Simulation summary

compound; system; functional; remark; result
H_i near Al2O3/In-terminated InAs(001); 2.1 Å into the InAs from interface 2, the lower cation-terminated (001) face of InAs against Al2O3, bonded to 1 As at charge +1, bonded to 1 In at charge -1; DFT (r2SCAN); "one site in one model; one charge is only metastable; includes a wider rearrangement of the stack; not converged with the cell's size; the same calculation in HSE06 missed its lab check"; E(+1/-1) − EV, with EV of InAs 0.64 eV
As_In near the HfO2/In-terminated InAs(001) interface; 6.7 Å into the InAs from interface 2, the lower cation-terminated (001) face of InAs against HfO2, at a site bonded to 4 As; DFT (r2SCAN); "one site in one model; one charge is only metastable; the same calculation in HSE06 missed its lab check"; "E(+2/+1) − EV, with EV of InAs 0.06 eV; E(+1/0) − EV, with EV of InAs 0.36 eV"